At the PBEsol level, Pb3GeTe12 (I4/mmm) (remark: doubtful: the cell and its end members may not have kept one structure) shows an enthalpy of mixing ΔH_mix from the P4/mmm end members PbTe3 and GeTe3 of 0.027 meV/atom.